First-principles data

free-standing α-Al<sub>2</sub>O<sub>3</sub>(10-10) slab (corundum, R-3c) with 6 cation layers, indices based on a 4.8 × 4.8 × 13.0 Å unit cell, bare surfaces
functional: r2SCAN+rVV10
remark: not checked against measurements; it may have no barrier to the lower form; only metastable
energy relative to the most stable structure found for this film: 7 meV per cation